Simulation summary

When Zn_Ga-Mg_Ga in monoclinic gallium sesquioxide (ground-state configuration in each charge state) is calculated with DFT-HSE06 (remark: the pair may not be bound; not checked against measurements), the relaxation volume of the defect with charge -2, electron chemical potential at the VBM is 6.8 Å³, the trace of the relaxation volume tensor for q = -2, EF at the CBM is -8.0 Å³, the change in formation energy per unit tensile biaxial strain in the (001) plane for charge state -2 with the Fermi level at the valence band maximum is -110 meV/% and the dE_f/dε (uniaxial stress ∥ [100], tensile ε > 0, q = -2, EF = E_VBM) is -25 meV/%. When the Co_5 cluster on α-cristobalite SiO2(101) (4.9 Si-H/nm²) (most stable cluster geometry obtained, surface reaction not included) is calculated with DFT-PBEsol (remark: the same calculation in r2SCAN+rVV10 missed its lab check; may include a change of the surface itself; rests on an intact structure that is metastable against reacting with the surface; the heaped form may be barely stable, or a saddle), the per-atom dissociation energy of the supported cluster into isolated adatoms is 2.85 eV, the energy per atom above the bulk-metal reference is 2.56 eV, the per-atom atomisation energy of the adsorbed cluster into gas-phase atoms, leaving the clean slab is 3.26 eV and the dissociation energy into adsorbed 3-atom and 2-atom clusters is 3.34 eV. We ran PBE0-D3(BJ) on r²SCAN+rVV10 geometries on the reaction Hf-O + NH3 → Hf-NH2 + H-O of one molecule with one Hf-O bond in non-crystalline La2Hf2O7 (at one 1.99 Å bond picked for a low product, with the attacked Hf bonded to 5 O, and the leaving O to 2 Hf and 2 La at angles of 95°, 124° and 127° to the bond) (remark: barely checked against measurements; a learned potential made the glass; other bonds change too; probably about 0.2 eV too low, to judge by coupled cluster on molecules; the search is unsure in glasses with a metal; the attacked bond doesn't fully break; a higher saddle may lie on the way) and found that its energy of the transition state with respect to the separated reactants (free molecule and glass) is 0.82 eV. When an O atom (of a hydroxyl; neighbours Ga at 1.91 Å (which has 4 O), Ga at 1.95 Å (5 O); H at 0.992 Å; 0.99 Å from the defect) at interstitial H (charge +1; as a hydroxyl; nearest metals Ga at 2.3 Å, Ga at 2.5 Å, Ga at 2.6 Å, Ga at 2.7 Å and Ga at 2.9 Å) in amorphous In-Ga oxide (In:Ga = 1:5) is calculated with LAK ΔSCF on r²SCAN geometries (remark: a learned potential made the glass; without the cell's charged background, about 0.2 eV higher per unit of positive charge), the O 1s core-level binding energy shift relative to the O average in the defect-free film is 1.70 eV. We ran LAK ΔSCF on r²SCAN geometries on an In atom (with a share of the trapped electrons; neighbours O at 2.25, 2.30, 2.31, 2.40 and 2.64 Å; nearest metal Zn at 3.27 Å; 2.5 Å from the defect) at an O vacancy holding one H (charge -1; as H on metal; the missing O was bonded to 1 In, 1 Ga and 1 Zn; nearest metals Zn at 2.2 Å, Ga at 2.2 Å, In at 2.5 Å, Ga at 2.8 Å and Zn at 3.1 Å) in amorphous phase of In-Ga-Zn-O with 1:4:1 cation stoichiometry (remark: not checked against measurements; a learned potential made the glass; it may ionize in a larger cell; metals trap two of the electrons, and in HSE06 such forms are almost never as stable as charge +1; without the cell's charged background, about 0.2 eV higher per unit of positive charge) and found that its In 3d core-level binding energy shift relative to the In average in the defect-free film is -1.35 eV. We ran HSE06 (partly with r²SCAN force constants) + T-matrix and Boltzmann transport on Ru_i in diamond cubic elemental silicon in Fd-3m, #227 (neutral charge state, spin moment 2 μB, defect density 1×10²⁰ cm⁻³) (remark: the same calculation in r2SCAN missed its lab check; leaves out scattering by the defect's spin or reorientation; from a small supercell, whose images affect the defect strongly) and found that its mean phonon-defect scattering rate at 1 THz (force-constant perturbation only) is 0.0072 ns⁻¹, its mean phonon-defect scattering rate at 1.5 THz (force-constant perturbation only) is 0.038 ns⁻¹, its mean phonon-defect scattering rate at 2 THz (force-constant perturbation only) is 0.15 ns⁻¹, its mean phonon-defect scattering rate at 3 THz (force-constant perturbation only) is 3.1 ns⁻¹, its mean phonon-defect scattering rate at 4 THz (force-constant perturbation only) is 35 ns⁻¹ and its mean phonon-defect scattering rate at 6 THz (force-constant perturbation only) is 48 ns⁻¹. When [CuI]3 + O2 thermal ALD of Cu on an Cu(111) substrate (doses: 10 Pa for 2 s then 100 Pa for 10 s, with 5 s purges) is calculated with a mean-field microkinetic model on r²SCAN+rVV10//rev-vdW-DF2 (worse than guessing on published processes) (remark: this model missed its lab check; the growth of metal is probably false, as such processes give oxides; growth may be false or begin too cold, as the functionals may put it too far downhill; saturation is unsure, as dense layers rebuild the surface; no growth of Cu, with solid CuO favoured), the net growth per cycle of copper at a deposition temperature of 100 °C is 0.00 atoms/nm², the net growth per cycle of copper at a deposition temperature of 200 °C is 0.00 atoms/nm², the net growth per cycle of copper at a deposition temperature of 300 °C is 0.00 atoms/nm² and the net growth per cycle of copper at a deposition temperature of 400 °C is 0.0098 atoms/nm². When gaseous Ni(PF3)2 (name: bis(trifluorophosphine)nickel) is calculated with binary-encounter-Bethe (BEB) theory on G0W0 levels//ωB97X-D3(BJ) (remark: not checked against measurements), the maximum total electron-impact ionization cross section is 16.7 Å² and the electron energy at the ionization cross section maximum is 113 eV. When the reaction Cu(hfac)(vtms)* → Cu(hfac)* + vtms* on Al-terminated θ-CuAl2(001) precovered with 5.5 C2H5 per nm² (1.83 nm² cell, hfac: hexafluoroacetylacetonate, vtms: vinyltrimethylsilane, SiC5H12) is calculated with harmonic transition-state theory on r²SCAN+rVV10//rev-vdW-DF2 (remark: the same calculation in rev-vdW-DF2 missed its lab check on clean surfaces' barriers; the surface itself rearranges; no saddle was found on the path; may be too fast, as any rise to the separated fragments isn't counted), the log10 γ (reaction probability per gas-phase collision with the surface, no blocking by the layer, 300 °C) is -7.6. When V_Y-N_O in C-type yttrium sesquioxide (charge 0, spin 1, on the Y site with 6 O at a mean 2.28 Å, about C1 symmetry, nucleus: O with 4 Y at 2.29 to 2.31 Å, 3.71 Å from the atom with the most spin) is calculated with PBEsol on HSE06 geometries, the a_iso(¹⁷O) is -0.73 MHz, the anisotropic part b of the ¹⁷O hyperfine interaction (A∥ = a_iso + 2b) is -0.68 MHz and the integrated spin magnetization in the atom's Voronoi volume is 0.007 electrons. When the reactant complex of the gas-phase abstraction Rh(EtCp)(cod) + CH3 → Rh(cyclo[C(CHCH3)CHCHCHCH])(cod) + CH4 (doublet; cod: 1,5-cyclooctadiene) is calculated with PW6B95-D3(BJ)//ωB97X-D3(BJ) (remark: not checked against measurements), the ΔH(298 K) relative to separated reactants is -3.8 kJ mol⁻¹. We ran PBE0-D3(BJ)//ωB97X-D3(BJ) on the gas-phase protolysis Ga(CH3)3 + CH3CH(CH3)OH → Ga(CH3CH(CH3)O)(CH3)2 + CH4 and found that its molar reaction enthalpy ΔrH at T = 298 K is -85.7 kJ mol⁻¹. When gaseous CuCl(PF3) (name: chloro(trifluorophosphine)copper) is calculated with binary-encounter-Bethe (BEB) theory on G0W0 levels//ωB97X-D3(BJ) (remark: not checked against measurements), the total electron-impact ionization cross section Q_ion(12 eV) is 0.445 Å², the total electron-impact ionization cross section Q_ion(15 eV) is 1.50 Å², the total electron-impact ionization cross section Q_ion(20 eV) is 3.24 Å², the total electron-impact ionization cross section Q_ion(30 eV) is 6.67 Å², the total electron-impact ionization cross section Q_ion(50 eV) is 10.3 Å² and the total electron-impact ionization cross section Q_ion(70 eV) is 11.7 Å². We ran ωB97M-V/SMD//B3LYP-D4 on Ga silicate Ga-O scission by HF with H3O⁺ (aqueous, cluster model Ga(OH)2(H2O)-OSi(OH)3) (explicit solvation by 3 extra waters, 1 molar etchant in preassociated form, bond from metal to entering group formed first) (remark: this method missed its lab check; the change with temperature is unreliable; the metal has fewer neighbors than in many solids, so may react far more easily than its film; the metal may hold too few waters; ωB97M-V's barriers on metals are below measured ones; forms with a further bridge, which can be much lower, were left out) and found that its free energy of activation ΔG_act (80 °C, max. rise from reactants or any prior minimum) is 46.6 kJ mol⁻¹ and its common logarithm of the transition-state theory (TST) rate per bond per second with 1 molar pre-associated etchant at 80 °C is 6.0. When the gas-phase formation of TiH4 and HF from TiH3F and H2 by protonolysis is calculated with ωB97X-D3(BJ), the d(Ti–H) of the new bond in the first product is 1.69 angstrom, the Mayer bond index for the Ti-H bond formed in the first product is 0.97, the Hirshfeld stockholder charge on the first product's titanium atom is 0.57 e, the r(H–F) for the bond formed in the second product is 0.93 angstrom and the second-product Mayer bond order for the newly created H–F bond is 0.97. We ran r²SCAN+rVV10 on rev-vdW-DF2 geometries on an ordered monolayer of the carboxylic acid C7H6O2 (R-COOH → RCOO* + H*, R = phenyl, H* on a surface anion) on clean h-La2O3(0001) surface (remark: not checked against measurements; a small difference, which magnifies errors; at one density or more, includes a rearrangement of the surface) and found that its ΔE per added molecule (2.99 → 3.74 molecules/nm², ΔE < 0 favorable) is -2.3 eV and its ΔE per added molecule (3.74 → 4.99 molecules/nm², ΔE < 0 favorable) is -2.6 eV. When HfB2 in P6/mmm (AlB2-type structure, in tension along [0001], other stresses relaxed) is calculated with DFT-r2SCAN, the shortest Hf–B bond length at peak stress among bonds present in the unstrained crystal is 2.9 angstrom, the longest Hf-B distance at maximum stress among pairs that are neighbours in the undeformed lattice is 2.90 angstrom, the d_min(B–B) at peak stress (neighbor pairs of the unstrained lattice) is 1.75 angstrom and the maximum B-B distance at maximum stress among pairs that are neighbors at zero strain is 1.75 angstrom. We ran harmonic transition-state theory on rev-vdW-DF2 on SiH3Cl* dissociation to SiH2Cl* and H* on N(CH3)2-precovered (3.7 nm⁻²), Si-terminated C54-TiSi2(111) (1.36 nm² of surface per periodic cell) (remark: this method missed its lab check on clean surfaces' barriers; any barrier to entering the layer is left out; no saddle, as the path falls straight to the products) and found that its log10 γ (reaction probability per gas-phase collision with the surface, no blocking by the layer, 300 °C) is -2.6. When S on N's site next to a vacancy of Ga in wurtzite GaN in P63mc (charge -1, spin 1/2, about C1 symmetry, nucleus: Ga with 4 N at 1.93 to 1.95 Å, 1.93 Å from the atom with the most spin) is calculated with r²SCAN on HSE06 geometries (remark: the isotropic part lacks core polarization; in a test radical the isotropic part was over 25% off the all-electron value), the Fermi contact term for ⁶⁹Ga is -107 MHz and the axial hyperfine coupling constant b of ⁶⁹Ga (with A∥ = a + 2b) is 1.25 MHz. We ran DFT-HSE06 on Ge_Al-Ge_Al in alpha-aluminum(III) oxide (ground-state configuration in each charge state) (remark: the pair may not be bound; not checked against measurements) and found that its min eig(Pij), elastic dipole tensor, q = -2, EF − E_VBM = 0 (positive for expansion) is 16.7 eV, its intermediate principal value of the force dipole tensor (elastic dipole, positive for dilation of the crystal) in the -2 charge state, EF at the valence band top is 51.1 eV and its maximum eigenvalue of the elastic dipole tensor Pij for q = -2 and EF = E_VBM (positive = expansive) is 54.9 eV. We ran PBE0-D3(BJ)//ωB97X-D3(BJ) on the gas-phase silylation CuI + Si2Cl6 → Cu(SiCl3) + SiCl3I (remark: not checked against measurements; the saddle lies below the separated products) and found that its ΔH‡ (298 K, singlet path, vs. separated reactants) is 4.6 kJ mol⁻¹. When an isolated slab with 10 metal-atom layers built from bulk ferroelectric Pca21 HfO2 in the (111) orientation (c as the polar axis, uptake of 4 H2O per surface plus transfer of 1 H⁺ from the positive to the negative surface, cell area 45 Å²) is calculated with r²SCAN+rVV10 (remark: not checked against measurements), the average bond distance in metal layer 1 counting from the positively polarised surface is 2.137 angstrom, the average bond distance in metal layer 2 counting from the positively polarised surface is 2.130 angstrom, the average bond distance in metal layer 3 counting from the positively polarised surface is 2.131 angstrom, the average bond distance in metal layer 4 counting from the positively polarised surface is 2.131 angstrom, the average bond distance in metal layer 5 counting from the positively polarised surface is 2.131 angstrom and the average bond distance in metal layer 6 counting from the positively polarised surface is 2.131 angstrom. When the complex of an interstitial C atom and a substitutional P_Mo defect in Mo (molybdenum) in Im-3m, #229 (supercell with 108 lattice sites) is calculated with RPBE on rescaled r²SCAN geometries (remark: not checked against measurements; the interaction reaches far, so further shells and periodic images may matter; only an order of magnitude, with no vibrational entropy), the log₁₀ K_pair at 100 °C (dilute-limit equilibrium ratio of pair concentration to the product of isolated-solute concentrations, all per host atom) is 11.1 and the log₁₀ K_pair at 400 °C (dilute-limit equilibrium ratio of pair concentration to the product of isolated-solute concentrations, all per host atom) is 6.3. We ran DFT-r2SCAN on an O atom (bonded to 3 In and 1 Zn; 2.70 Å from the defect) at interstitial H (charge -1; as H on metal; nearest metals Zn at 1.7 Å, In at 1.9 Å, In at 2.7 Å, In at 3.1 Å and In at 3.2 Å) in amorphous ternary oxide containing indium and zinc in a mole ratio of 2 to 1 (remark: not checked against measurements; a learned potential made the glass; usually not the lowest form at this charge; without the cell's charged background, about 0.2 eV higher per unit of positive charge; with the core hole its sign may differ) and found that its O 1s binding energy shift in the initial-state approximation, relative to the O mean in the pristine film is -0.36 eV and its change in the atom's initial-state O 1s binding energy on introducing the defect is -0.08 eV.